DFT results

Ba3SrPt3 in R-3, (11-20) surface, 9.3 Å film by r2SCAN meta-GGA → surface energy 0.6 J/m2
BaSr4Zn in P4/mmm, Ga substituting for Zn, 1 in 4 by r2SCAN+SOC → density of states within about 0.4 eV of the Fermi level 1.128 states/eV per atom
lanthanum cobalt platinum germanide (La₂CoPtGe₄) in #38, (110) surface plane, film 4.6 angstroms in thickness by DFT (PBEsol) → mean distance to the nearest neighbour 2.472 Å, distance between the film's outermost nuclei 3.156 Å, shortest distance between two atoms 2.257 Å
1T-TiSe2 in P-3m1 by HISS → density of states within about 0.4 eV of the Fermi level 0.081 states/eV per atom
MgPdGa in I4mm, (100) surface, 4.9 Å film by DFT (PBEsol) → theoretical band gap 0.0 eV
Al4P2AsSb in Amm2, neutral Al-on-Sb antisite, 32-atom cell by r2SCAN meta-GGA → theoretical gap between filled and empty levels 0.000 eV
Sn3Ge3Si4 in Cm, neutral Ge interstitial, 30-atom cell by SCAN → theoretical gap between filled and empty levels 0.018 eV
AlB2-type TaB2 in P6/mmm, V substituting for Ta, 1 in 8 by DFT (PBEsol) → density of states within about 0.4 eV of the Fermi level 0.319 states/eV per atom
intermetallic Sc₄Ag₂ZnGa in #166, tantalum substituting for scandium (Ta_Sc) (next to 4 Ag, 3 Ga and 1 Zn), substituted fraction x = 1/16 by r2SCAN+SOC → density of states within about 0.4 eV of the Fermi level 0.770 states/eV per atom
intermetallic Zr₃RhNi₂Ga₃ in #189, (101̄0) surface plane, film 12.0 angstroms in thickness by HSE06 hybrid DFT (remark: doubtful: it includes the strain energy of another functional's geometry) → surface energy 2.3 J/m2
intermetallic Zr₃PtNi₂Zn₃ in #157, neutral zinc antisite on the zirconium site (Zn_Zr), calculated in a cell of 27 atoms by r2SCAN meta-GGA → density of states within about 0.4 eV of the Fermi level 0.635 states/eV per atom
intermetallic FeIr₃Zn₂ in #65, (010) surface plane, film 12.7 angstroms in thickness by r2SCAN meta-GGA → theoretical band gap 0.0 eV